YHf₂Rh₃ in P4/mmm | HLE17 | electronic DOS in a window of about ±0.4 eV centered on the Fermi energy: 0.784 states/eV per atom
ordered ZnS₀.₇₅Te₀.₂₅ in Amm2, neutral point defect V_S (site 1 of 2), 32-atom supercell, referenced to the pure elements | PET-OMat-S (machine-learned potential) | ΔE_f: 2.89 eV
hexagonal tungsten carbide in P6̄m2, point defect Si_C, 5.56% Si doping | HSE12 | electronic DOS in a window of about ±0.4 eV centered on the Fermi energy: 0.092 states/eV per atom
Y₄BSe₂S in Cmmm | PET-OMat-S (machine-learned potential) | cell volume per atom: 22.5 Å³/atom
MAX-phase Hf₂AlC | GGA-PBEsol | cell volume per atom: 16.3 Å³/atom
AgCuAl₂Se₄(100) surface in I4̄2m, 14.0 Å slab | MS0 | ionization energy: 5.67 eV
ZnNbF₆ in Immm | BEEF-vdW (remark: doubtful: the average over energy may be far from the value at the Fermi level itself, and can even change the other way) | electronic DOS in a window of about ±0.4 eV centered on the Fermi energy: 1.024 states/eV per atom
WMoRu₅Co in Amm2, neutral point defect W_Co, 32-atom supercell | HSEsol | electronic DOS in a window of about ±0.4 eV centered on the Fermi energy: 0.617 states/eV per atom
ZrPtSSe₃ in Cm, 2D sheet, 1-layer-thick film | PET-OMat-S+D3(BJ) (machine-learned potential) | cleavage energy: 0.45 J m⁻²
SnGeSeTe in R3m | SevenNet-l3i5 (machine-learned potential) | wavenumber of the lowest-lying optical phonon at the Brillouin zone centre (negative if imaginary): 53.89 1/cm
K₆InTe₄Cl in P6₃mc, point defect Sb_Te (4-fold site), 1-in-8 replacement | DD-PBE0 | calculated maximum gap around the Fermi energy: 1.986 eV | calculated E_LUMO − E_HOMO: 0.000 eV | total spin magnetic moment of the cell: 1 μ_B | maximum local spin moment: 0.475 μ_B
Ti₂CoPd(110) surface in P4/mmm, 9.9 Å slab | r²SCAN (remark: doubtful) | average nearest-neighbour interatomic distance: 2.555 Å | film thickness (nucleus to nucleus): 8.325 Å | shortest interatomic distance: 2.435 Å
CoPdGe₄ in R3̄m, point defect Ga_Co, 1-in-4 replacement | HSE | substitution energy E_sub: 1.23 eV
Zn₂SeMoO₇ in P2₁, point defect P_O (site 6 of 7), 1-in-28 replacement | r²SCAN | substitution energy E_sub: 5.41 eV
Ti6CrMn3Ir2 in Amm2 | r²SCAN | electronic DOS in a window of about ±0.4 eV centered on the Fermi energy: 0.457 states/eV per atom | DOS spin polarization near E_F: -57.44 % | maximum local spin moment: 2.348 μ_B | excess enthalpy over a mechanical mixture of Cmmm Ti₆CrMn₅ and Cmmm Ti₆CrIr₅: -90.66 meV atom⁻¹
InB₃P₂As₂ in Amm2, neutral point defect P_As, 72-atom supercell, referenced to the pure elements | SevenNet-l3i5 (machine-learned potential) | ΔE_f: -0.65 eV
Mg₃Lu₂ScN₃O₃ in C2/m | GGA-PBEsol | electron effective mass: 0.18 m_0
In₄Ga₂Te₃Se₃ in Cm | LDA (VWN) | calculated minimum direct band gap: 0.314 eV
B₃NPAs(010) surface in Cm, 8.9 Å slab | GGA-PBEsol | γ_surf: -0.10 J m⁻²
TiCo₄Cu in F4̄3m, neutral point defect V_Cu, 24-atom supercell | PBEsol+DMFT | largest long-lived d-shell local moment in the paramagnetic state: 0.539 μ_B | largest equal-time local magnetic moment of any d shell: 1.621 μ_B
rutile tin dioxide | HSE | calculated minimum direct band gap: 2.902 eV; vs observed: band gap = 3.6 eV (tetragonal)
In₆AlP₃As₄ in Cm, point defect S_As (site 4 of 4), 1-in-12 replacement | MS1 (remark: doubtful: it includes the strain energy of another functional's geometry) | substitution energy E_sub: -1.09 eV
Hf₂TaSn₂Se₁₀ in C2/m | r2SCAN+D3(BJ) | heat of formation: -0.95 eV atom⁻¹
ScZr₃Co₈ in R3m | GGA-PBEsol | electronic DOS in a window of about ±0.4 eV centered on the Fermi energy: 1.242 states/eV per atom
Zr₆PS₉Te₂, 2D sheet, near pair | HSE | ionization energy: 6.23 eV
Pt₉AgCu₂ in P4/mmm | r²SCAN | electronic DOS in a window of about ±0.4 eV centered on the Fermi energy: 0.794 states/eV per atom
MoSi2-type Au2Al in I4/mmm, (101) surface, 15.6 Å film | DFT-LDA (remark: doubtful: it includes the strain energy of another functional's geometry) | γ_surf: 1.49 J m⁻²
MgRhCoSi(110) surface in F4̄3m, 8.2 Å slab | MACE-MPA-0 (machine-learned potential) | γ_surf: 1.33 J m⁻²
ordered Ta₀.₅Nb₁.₅CN in P6̄m2, neutral point defect Oᵢ, 32-atom supercell | r²SCAN | electronic DOS in a window of about ±0.4 eV centered on the Fermi energy: 0.328 states/eV per atom
GeSb₂Te₄ (GST124), neutral point defect V_Te (next to 6 Sb) in a sheet, 28-atom supercell | GGA-PBEsol | calculated E_LUMO − E_HOMO: 0.000 eV
VIr₂TeSe₅ in Cm | PBEsol+DMFT | largest long-lived d-shell local moment in the paramagnetic state: 2.266 μ_B | largest equal-time local magnetic moment of any d shell: 2.663 μ_B
NiAsO₄ in I4₁md | WC (remark: doubtful: it includes the strain energy of another functional's geometry) | heat of formation: -1.01 eV atom⁻¹